Simulation summary

Task: estimate the r2SCAN+rVV10 result for GaFeCu2S4 (I-4).
Answer: heat of formation -0.60 eV/atom

Q: What does r2SCAN, quasi-harmonic to first order give for BeO (P42/mnm)?
A: The α_V/3 at 300 K (r2SCAN) is 4.6 ppm/K, the average linear thermal expansion coefficient from 300 to 1000 K calculated with r2SCAN is 7.8 ppm/K and the Grüneisen γ (300 K, r²SCAN) is 0.93.
In the lab, BeO (P63mc) shows a Grüneisen parameter of 1.19 (298 K). In the lab, BeO (α, P63mc) shows a linear thermal expansion coefficient of 8.9 10⁻⁶/K (ceramic, 298 to 1273 K, 99.5% BeO, 2.90 g/cm3).